Calculated properties

Mg3Ga2SnO8 in #8, neutral vacancy on the O sublattice (site 2 of 8), 28-atom host supercell | hybrid DFT (HSE06) | calculated largest gap near E_F 2.065 eV | calculated energy gap between occupied and unoccupied states 2.065 eV
Ca3Fe3Si2SbO14 in #150, neutral antisite Si on the Fe sublattice, 46-atom host supercell | DFT (PBEsol) (remark: not the ground state) | calculated largest gap near E_F 0.666 eV | calculated energy gap between occupied and unoccupied states 0.000 eV
anorpiment (arsenious sulfide) in #2, Sb-for-As substitution (site 1 of 4), substitution level 1/16 | Hartree-Fock | calculated largest gap near E_F 8.845 eV | calculated energy gap between occupied and unoccupied states 8.845 eV [measured: undoped As2S3 (phase not stated): band gap 2.5 eV (single crystal, indirect, optical absorption)]
BaCu3O4 in #65, Si-for-Cu substitution (site 1 of 2), substitution level 1/12 | HSEsol (remark: doubtful: the moment doesn't fit the electron count, so bands are partly filled on this k-mesh) | calculated largest gap near E_F 1.584 eV | calculated energy gap between occupied and unoccupied states 0.000 eV | cell spin magnetic moment 3.249 μB | maximum spin magnetic moment on a single atom 0.630 μB
CaIn2PbBr6 in #146 | LAK | calculated largest gap near E_F 3.360 eV | calculated energy gap between occupied and unoccupied states 3.360 eV
GeSe2 in I-42d | AM05 | calculated largest gap near E_F 1.661 eV | calculated energy gap between occupied and unoccupied states 1.661 eV [measured: GeSe2 (amorphous): optical gap 2.25 eV]
CsHSe in #160, neutral native H interstitial, 36-atom host supercell | hybrid DFT (HSE06) | calculated largest gap near E_F 2.050 eV | calculated energy gap between occupied and unoccupied states 1.596 eV | cell spin magnetic moment 1 μB
Hf2S3Se in #156 | r2SCAN+D3(BJ)-ATM | calculated largest gap near E_F 0.942 eV | calculated energy gap between occupied and unoccupied states 0.942 eV